Calculated properties

[r2SCAN+rVV10] Y3Rh2NiIn3 (P-62m), (10-10) surface, 19.3 Å film: calculated band-gap energy = 0.00 eV
[r2SCAN-L] Ti5Ta(10-10) slab (P-62m), 4.3-Å-thick slab: calculated band-gap energy = 0.00 eV
[MS1] Co2Ni(100) slab (I4/mmm), 6.1-Å-thick slab: calculated band-gap energy = 0.00 eV
[PBEsol] brannerite UTi2O6(010) slab, 5.6-Å-thick slab (remark: doubtful: the gap is so narrow that the bands may be crossed or inverted): calculated band-gap energy = 0.09 eV
[HISS] pyrite palladium dinitride(001) slab (Pa-3), 9.7-Å-thick slab: calculated band-gap energy = 0.72 eV
[PBEsol] Ag7In6 (R-3m): calculated band-gap energy = 0.00 eV
[HSEsol] RhCoPt2(11-20) slab (R-3m), 8.1-Å-thick slab: calculated band-gap energy = 0.00 eV
[HISS+SOC] IrGe (Pnma), (100) surface, 13.9 Å film: calculated band-gap energy = 0.00 eV [expt.: bulk IrGe (B13, MnP type, Pnma): band gap = 0 eV (a metal, no gap)]
[optB88-vdW] HfNb2MoC4 (C2/m), (010) surface, 7.9 Å film: calculated band-gap energy = 0.00 eV
[PBEsol] Ta7Nb5Cr4 (P-43m): calculated band-gap energy = 0.00 eV
[HSE06+D3(BJ)] TiMo2S6 (Cm), free-standing 2D crystal, 1-layer slab: calculated band-gap energy = 0.61 eV
[PBEsol] AlP3(10-11) slab (R-3m), 10.2-Å-thick slab: calculated band-gap energy = 0.57 eV